DFT results

Formula & System & Theory & Remark & Electronic contribution to the reaction energy [eV] & Gibbs free energy of reaction at 200 °C and 1 bar partial pressure of each gas [eV] & Gibbs free energy of reaction at 300 °C and 1 bar partial pressure of each gas [eV] & Gibbs free energy of reaction at 400 °C and 1 bar partial pressure of each gas [eV] \\
\hline
reaction Mo(CH2CHCHCH2)3(g) + 3/2 (CH3)3CNH2(g) → Mo(s) + 3/2 CH3C(CH2)CH3(g) + 3 CH3CHCH2(g) + 3/2 CH3CN(g) & - & RPBE//rev-vdW-DF2 & this method missed its lab check, putting depositions too far uphill & -1.01 & -4.60 & -5.29 & -5.96 \\
reaction Rh(EtCp)(chd)(g) + 9/4 CH3CH2OH(g) → Rh(s) + 9/4 CH2CO(g) + 13/2 C2H4(g) & chd: 1,3-cyclohexadiene & RPBE//rev-vdW-DF2 & this method missed its lab check, putting depositions too far uphill & 4.86 & -0.35 & -1.29 & -2.23 \\
reaction MoO2Br2(g) + 5 SiH3N(CH3)2(g) → MoSi2(s) + 5 CH3NCH2(g) + SiBr2(g) + 2 SiO(g) + 10 H2(g) & - & optB88-vdW//rev-vdW-DF2 & this method missed its lab check, putting depositions too far uphill & 9.14 & 0.64 & -0.86 & -2.38 \\
reaction RuCp2(g) + 10 NH3(g) → Ru(s) + 10 HCN(g) + 15 H2(g) & - & RPBE//rev-vdW-DF2 & this method missed its lab check, putting depositions too far uphill & 19.01 & 6.41 & 4.51 & 2.56 \\